{"compound": "Zr(0001) grown on CaS(100)", "method": "r2SCAN+rVV10", "shortest distance across the interface [Å]": 2.66, "interface dipole Δ [eV]": 1.83}
{"compound": "SnO on MoTeS", "method": "r2SCAN+rVV10 with HSE06 band edges", "conduction-band edge of the top layer above that of the bottom layer [eV]": 2.38}
{"compound": "GeSe(001) grown on Ga2Se3(010)", "method": "r2SCAN+rVV10", "ideal work of separation [J m⁻²]": 0.435, "shortest distance across the interface [Å]": 2.57, "interface dipole Δ [eV]": -0.394}
{"compound": "TiS2(0001) grown on WSe2(0001)", "method": "r2SCAN+rVV10", "ideal work of separation [J m⁻²]": 0.395, "shortest distance across the interface [Å]": 3.51, "interface dipole Δ [eV]": 0.928}